Simulation summary

Compound  Symmetry  Functional  Result
AgAsS2  R-3  DFT-r2SCAN  electron-phonon contribution to the band gap temperature coefficient at 300 K (fixed lattice) -0.75 meV/K; band gap ZPR at fixed lattice parameters -165 meV; phonon-induced band gap shift at 300 K (fixed lattice, including zero-point motion) -323 meV
BeP2  C2/c  DFT-r2SCAN  electron-phonon contribution to the band gap temperature coefficient at 300 K (fixed lattice) -0.25 meV/K; band gap ZPR at fixed lattice parameters -99 meV; phonon-induced band gap shift at 300 K (fixed lattice, including zero-point motion) -137 meV
Li2HfF6  P-31m  DFT-r2SCAN  thermal expansion contribution to the band gap temperature coefficient at 300 K -0.06 meV/K; implicit (lattice dilation) part of the zero-point bandgap correction -9 meV; lattice-expansion term of the band-gap renormalisation at 300 K -20 meV
ordered Ga0.25Al0.75N  Cm  DFT-r2SCAN  electron-phonon contribution to the band gap temperature coefficient at 300 K (fixed lattice) -0.39 meV/K; band gap ZPR at fixed lattice parameters -326 meV; phonon-induced band gap shift at 300 K (fixed lattice, including zero-point motion) -385 meV
Ag2GaBS4  I-4  DFT-r2SCAN  electron-phonon contribution to the band gap temperature coefficient at 300 K (fixed lattice) -0.30 meV/K; band gap ZPR at fixed lattice parameters -94 meV; phonon-induced band gap shift at 300 K (fixed lattice, including zero-point motion) -147 meV
hexagonal delafossite copper scandium oxide  -  DFT-r2SCAN  rate of change of band-gap energy with temperature at 300 K -0.42 meV/K; band gap ZPR -291 meV; band gap renormalization at 300 K -373 meV; band gap shift ΔE_g at 300 K relative to 0 K -82 meV; Tr(ε_∞)/3 5.50
rock salt calcium monosulfide  -  DFT-r2SCAN  rate of change of band-gap energy with temperature at 300 K -0.23 meV/K; band gap ZPR -133 meV; band gap renormalization at 300 K -163 meV; band gap shift ΔE_g at 300 K relative to 0 K -30 meV; Tr(ε_∞)/3 4.60
MgSb2O4  P42/mbc  DFT-r2SCAN  rate of change of band-gap energy with temperature at 300 K -0.45 meV/K; band gap ZPR -306 meV; band gap renormalization at 300 K -381 meV; band gap shift ΔE_g at 300 K relative to 0 K -75 meV; Tr(ε_∞)/3 4.20
YCuOSe  P4/nmm  DFT-r2SCAN  electron-phonon contribution to the band gap temperature coefficient at 300 K (fixed lattice) -0.09 meV/K; band gap ZPR at fixed lattice parameters -111 meV; phonon-induced band gap shift at 300 K (fixed lattice, including zero-point motion) -111 meV
ZnIn2Se3S  P1  DFT-r2SCAN  rate of change of band-gap energy with temperature at 300 K -0.55 meV/K; band gap ZPR -75 meV; band gap renormalization at 300 K -202 meV; band gap shift ΔE_g at 300 K relative to 0 K -127 meV; Tr(ε_∞)/3 6.60
SrCaSb  I4/mmm  DFT-r2SCAN  electron-phonon contribution to the band gap temperature coefficient at 300 K (fixed lattice) -0.23 meV/K; band gap ZPR at fixed lattice parameters -45 meV; phonon-induced band gap shift at 300 K (fixed lattice, including zero-point motion) -95 meV
boron disulfide  P21/c  DFT-r2SCAN  electron-phonon contribution to the band gap temperature coefficient at 300 K (fixed lattice) -0.52 meV/K; band gap ZPR at fixed lattice parameters -143 meV; phonon-induced band gap shift at 300 K (fixed lattice, including zero-point motion) -252 meV
chalcopyrite CuAlS2  I-42d  DFT-r2SCAN  thermal expansion contribution to the band gap temperature coefficient at 300 K -0.15 meV/K; implicit (lattice dilation) part of the zero-point bandgap correction -25 meV; lattice-expansion term of the band-gap renormalisation at 300 K -48 meV
ordered In0.25Ga0.75N  Cm  DFT-r2SCAN  rate of change of band-gap energy with temperature at 300 K -0.34 meV/K; band gap ZPR -193 meV; band gap renormalization at 300 K -250 meV; band gap shift ΔE_g at 300 K relative to 0 K -57 meV; Tr(ε_∞)/3 6.00
calcite-type GaBO3  R-3c  DFT-r2SCAN  rate of change of band-gap energy with temperature at 300 K -1.06 meV/K; band gap ZPR -758 meV; band gap renormalization at 300 K -919 meV; band gap shift ΔE_g at 300 K relative to 0 K -161 meV; Tr(ε_∞)/3 3.50
Hf2ON2  I4/mmm  DFT-r2SCAN  electron-phonon contribution to the band gap temperature coefficient at 300 K (fixed lattice) -0.20 meV/K; band gap ZPR at fixed lattice parameters -229 meV; phonon-induced band gap shift at 300 K (fixed lattice, including zero-point motion) -260 meV
zinc metatitanate  Cmc21  DFT-r2SCAN  electron-phonon contribution to the band gap temperature coefficient at 300 K (fixed lattice) -0.70 meV/K; band gap ZPR at fixed lattice parameters -604 meV; phonon-induced band gap shift at 300 K (fixed lattice, including zero-point motion) -713 meV
high-temperature clinoenstatite (magnesium metasilicate)  -  DFT-r2SCAN  electron-phonon contribution to the band gap temperature coefficient at 300 K (fixed lattice) -0.72 meV/K; band gap ZPR at fixed lattice parameters -694 meV; phonon-induced band gap shift at 300 K (fixed lattice, including zero-point motion) -799 meV
ordered Mg0.25Zn0.75O  Cm  DFT-r2SCAN  thermal expansion contribution to the band gap temperature coefficient at 300 K -0.02 meV/K; implicit (lattice dilation) part of the zero-point bandgap correction -16 meV; lattice-expansion term of the band-gap renormalisation at 300 K -17 meV
Cu2AlBS4  I-4  DFT-r2SCAN  rate of change of band-gap energy with temperature at 300 K -0.11 meV/K; band gap ZPR -74 meV; band gap renormalization at 300 K -89 meV; band gap shift ΔE_g at 300 K relative to 0 K -15 meV; Tr(ε_∞)/3 6.80
Hg3BeTe4  I-42m  DFT-r2SCAN  thermal expansion contribution to the band gap temperature coefficient at 300 K 0.00 meV/K; implicit (lattice dilation) part of the zero-point bandgap correction -12 meV; lattice-expansion term of the band-gap renormalisation at 300 K -5 meV
zinc blende beryllium selenide  F-43m  DFT-r2SCAN  electron-phonon contribution to the band gap temperature coefficient at 300 K (fixed lattice) -0.33 meV/K; band gap ZPR at fixed lattice parameters -155 meV; phonon-induced band gap shift at 300 K (fixed lattice, including zero-point motion) -208 meV
MgO  Fm-3m  DFT-r2SCAN  electron-phonon contribution to the band gap temperature coefficient at 300 K (fixed lattice) -0.47 meV/K; band gap ZPR at fixed lattice parameters -566 meV; phonon-induced band gap shift at 300 K (fixed lattice, including zero-point motion) -623 meV
Ba3SbP  P21/c  DFT-r2SCAN  thermal expansion contribution to the band gap temperature coefficient at 300 K 0.11 meV/K; implicit (lattice dilation) part of the zero-point bandgap correction 6 meV; lattice-expansion term of the band-gap renormalisation at 300 K 35 meV